First-principles data

HgEuKSb (F-43m) by r²SCAN+rVV10 shifted to the HSE06 gap → long-wavelength index of refraction 3.79, high-frequency dielectric constant 14.4, real refractive index (589 nm) 3.89, photon energy at which the direct absorption coefficient reaches 1 μm⁻¹ 1.37 eV, theoretical onset–gap separation (E$_{onset}$ − E$_{gap}$) 0.28 eV, photon energy at which the direct absorption coefficient reaches 10 μm⁻¹ 1.39 eV
Ba2Si2Te5 (Pna21) by r²SCAN+rVV10 shifted to the HSE06 gap → long-wavelength index of refraction 2.82, high-frequency dielectric constant 7.96, real refractive index (589 nm) 3.31, long-wavelength refractive-index anisotropy 0.050, Δn(589 nm) 0.224, photon energy at which the direct absorption coefficient reaches 1 μm⁻¹ 2.19 eV
Tb$_{2}$SmLi$_{3}$Te$_{6}$ (C2/m) by r²SCAN+rVV10 shifted to the HSE06 gap → long-wavelength index of refraction 2.79, high-frequency dielectric constant 7.77, real refractive index (589 nm) 3.21, long-wavelength refractive-index anisotropy 0.132, Δn(589 nm) 0.264, photon energy at which the direct absorption coefficient reaches 1 μm⁻¹ 2.73 eV
ThInRbCl$_{6}$ (P-31c) by r²SCAN+rVV10 shifted to the HSE06 gap → long-wavelength index of refraction 1.77, high-frequency dielectric constant 3.12, real refractive index (589 nm) 1.81, long-wavelength refractive-index anisotropy 0.041, Δn(589 nm) 0.042, Abbe number 24
CaBi2O6 (P-31m) by r²SCAN shifted to the HSE06 gap → long-wavelength index of refraction 2.05, high-frequency dielectric constant 4.21, real refractive index (589 nm) 2.14, long-wavelength refractive-index anisotropy 0.093, Δn(589 nm) 0.084, Abbe number 13
GaAgGeS$_{4}$ (P1) by r²SCAN shifted to the HSE06 gap → long-wavelength index of refraction 2.34, high-frequency dielectric constant 5.48, real refractive index (589 nm) 2.46, long-wavelength refractive-index anisotropy 0.033, Δn(589 nm) 0.034, photon energy at which the direct absorption coefficient reaches 1 μm⁻¹ 2.91 eV
HgRa$_{3}$Ge$_{2}$O$_{8}$ (P-3m1) by r²SCAN shifted to the HSE06 gap → long-wavelength index of refraction 1.94, high-frequency dielectric constant 3.76, real refractive index (589 nm) 1.99, long-wavelength refractive-index anisotropy 0.071, Δn(589 nm) 0.078, Abbe number 25
(C$_{2}$H$_{6}$OS)(CHBr$_{3}$) (Cc) by r²SCAN+rVV10 shifted to the HSE06 gap → long-wavelength index of refraction 1.74, high-frequency dielectric constant 3.03, real refractive index (589 nm) 1.77, long-wavelength refractive-index anisotropy 0.123, Δn(589 nm) 0.139, Abbe number 34
PdNa$_{6}$Cl$_{8}$ (Fm-3m) by r²SCAN shifted to the HSE06 gap → long-wavelength index of refraction 1.67, high-frequency dielectric constant 2.79, real refractive index (589 nm) 1.71, photon energy at which the direct absorption coefficient reaches 1 μm⁻¹ 2.71 eV, theoretical onset–gap separation (E$_{onset}$ − E$_{gap}$) 0.12 eV, photon energy at which the direct absorption coefficient reaches 10 μm⁻¹ 2.87 eV
Rb3TlS3 (C2/m) by r²SCAN+rVV10 shifted to the HSE06 gap → long-wavelength index of refraction 2.00, high-frequency dielectric constant 3.98, real refractive index (589 nm) 2.12, long-wavelength refractive-index anisotropy 0.128, Δn(589 nm) 0.167, Abbe number 9.1
MnRbAtO$_{6}$ (P312) by r²SCAN shifted to the HSE06 gap → long-wavelength index of refraction 2.06, high-frequency dielectric constant 4.25, real refractive index (589 nm) 2.19, long-wavelength refractive-index anisotropy 0.265, Δn(589 nm) 0.359, photon energy at which the direct absorption coefficient reaches 1 μm⁻¹ 2.68 eV
TcLa$_{6}$O$_{12}$ (R-3) by r²SCAN shifted to the HSE06 gap → long-wavelength index of refraction 2.16, high-frequency dielectric constant 4.66, real refractive index (589 nm) 2.23, long-wavelength refractive-index anisotropy 0.064, Δn(589 nm) 0.059, photon energy at which the direct absorption coefficient reaches 1 μm⁻¹ 1.69 eV
KAc2NbO6 (C2/m) by r²SCAN shifted to the HSE06 gap → long-wavelength index of refraction 1.93, high-frequency dielectric constant 3.74, real refractive index (589 nm) 1.97, long-wavelength refractive-index anisotropy 0.023, Δn(589 nm) 0.025, Abbe number 38
Cs2PbZnBr6 (Fm-3m) by r²SCAN+rVV10 shifted to the HSE06 gap → long-wavelength index of refraction 2.03, high-frequency dielectric constant 4.12, real refractive index (589 nm) 2.13, Abbe number 12, photon energy at which the direct absorption coefficient reaches 1 μm⁻¹ 3.43 eV, theoretical onset–gap separation (E$_{onset}$ − E$_{gap}$) 0.85 eV
HgAs$_{2}$S$_{4}$ (C2/m) by r²SCAN+rVV10 shifted to the HSE06 gap → long-wavelength index of refraction 3.27, high-frequency dielectric constant 10.7, real refractive index (589 nm) 3.85, long-wavelength refractive-index anisotropy 0.544, Δn(589 nm) 0.914, photon energy at which the direct absorption coefficient reaches 1 μm⁻¹ 2.36 eV
PaLaKS$_{4}$ (Imma) by r²SCAN+rVV10 shifted to the HSE06 gap → long-wavelength index of refraction 2.10, high-frequency dielectric constant 4.40, real refractive index (589 nm) 2.20, long-wavelength refractive-index anisotropy 0.043, Δn(589 nm) 0.160, photon energy at which the direct absorption coefficient reaches 1 μm⁻¹ 1.88 eV